DFT results

crystal  space group  case  method  net unpaired spin on all gold atoms combined [electrons]  net unpaired spin on all selenium atoms combined [electrons]  net unpaired spin on all silicon atoms combined [electrons]
diamond cubic Si  Fd-3m  Au on Si's site next to Se on Si's site, charge +2, spin 1/2, about Cs symmetry  PBEsol on HSE06 geometries  0.14  0.01  0.85